3C-silicon carbide [F-43m], Co dopant on a C site, charge state +1, Co relaxed off-center, resembling an interstitial–vacancy pair; r²SCAN + T-matrix (remark: not checked against measurements; the defect's scattering is probably a little low; a weak resonance can come from the cell's size); resonance frequency for phonon scattering 3.0 THz
diamond (carbon), Ni interstitial, charge-neutral; PBEsol (partly with r²SCAN force constants) + T-matrix (remark: not checked against measurements; from a small supercell, whose images affect the defect strongly); resonance frequency for phonon scattering 3.7 THz
zinc-blende AlP [F-43m], interstitial H, charge +1; HSE06 (partly with r²SCAN force constants) + T-matrix (remark: not checked against measurements; the defect's scattering is probably a little low; a weak resonance can come from the cell's size; rough, as an atom is too loosely held to be harmonic); resonance frequency for phonon scattering 2.0 THz
cubic BAs [F-43m], Zr on B's site, charge +1, Zr relaxed off the site; r²SCAN + T-matrix (remark: not checked against measurements); resonance frequency for phonon scattering 3.2 THz
wurtzite aluminum nitride, B interstitial, net charge +1 e; r²SCAN + T-matrix (remark: not checked against measurements; the defect's scattering is probably a little low; a weak resonance can come from the cell's size); resonance frequency for phonon scattering 5.3 THz
indium gallium zinc oxide [R3m], N dopant on an O site, ordered arrangement assumed, charge q = -1, O-site local environment: 3 × Ga, 1 × Zn; r²SCAN + T-matrix (remark: not checked against measurements; the defect's scattering is probably a little low; a weak resonance can come from the cell's size; the real, disordered material conducts heat much less well); resonance frequency for phonon scattering 2.4 THz
zinc blende aluminum arsenide, Zn dopant on an Al site, net charge -1 e; PBEsol (partly with r²SCAN force constants) + T-matrix (remark: not checked against measurements; the defect's scattering is probably a little low; a weak resonance can come from the cell's size); resonance frequency for phonon scattering 2.0 THz
diamond-cubic germanium [Fd-3m], Br at a substitutional site, net charge +1 e; HSE06 (partly with r²SCAN force constants) + T-matrix (remark: not checked against measurements; rough, as its electronic state depends on the k-points; rough, as an atom is too loosely held to be harmonic); resonance frequency for phonon scattering 1.4 THz
β-silicon nitride, Sn dopant on a Si site, charge state -2, Sn relaxed off-center, resembling an interstitial–vacancy pair; r²SCAN + T-matrix (remark: not checked against measurements; the defect's scattering is probably a little low; a weak resonance can come from the cell's size; this method makes the pure crystal's conductivity far too high); resonance frequency for phonon scattering 3.2 THz
diamond cubic Si [Fd-3m], Nb on Si's site, charge -1, 2 unpaired electrons; r²SCAN + T-matrix (remark: not checked against measurements; leaves out scattering by the defect's spin or reorientation); resonance frequency for phonon scattering 2.4 THz
zinc blende Ge0.5Si0.5, Cr dopant on a Si site, ordered structure, neutral charge state, 2 unpaired electrons; PBEsol (partly with r²SCAN force constants) + T-matrix (remark: not checked against measurements; leaves out scattering by the defect's spin or reorientation; from a small supercell, whose images affect the defect strongly; the real, disordered material conducts heat much less well); resonance frequency for phonon scattering 2.0 THz
zinc blende gallium arsenide [F-43m], Al dopant on a Ga site, charge-neutral; PBEsol (partly with r²SCAN force constants) + T-matrix (remark: not checked against measurements); resonance frequency for phonon scattering 3.2 THz
wurtzite indium nitride [P6_3mc], Al dopant on an In site, charge-neutral; HSE06 (partly with r²SCAN force constants) + T-matrix (remark: not checked against measurements); resonance frequency for phonon scattering 5.1 THz
ZB indium phosphide, Pt dopant on an In site, net charge -1 e; HSE06 (partly with r²SCAN force constants) + T-matrix (remark: not checked against measurements; the defect's scattering is probably a little low; a weak resonance can come from the cell's size; rough, as its electronic state depends on the k-points; the force constants are rough); resonance frequency for phonon scattering 1.3 THz
zinc blende boron phosphide, Ta dopant on a B site, relaxed off-site Ta configuration, +2 charge state; r²SCAN + T-matrix (remark: not checked against measurements); resonance frequency for phonon scattering 3.0 THz
zinc blende gallium phosphide, La dopant on a Ga site, charge-neutral; r²SCAN + T-matrix (remark: not checked against measurements; rough, as an atom is too loosely held to be harmonic); resonance frequency for phonon scattering 1.0 THz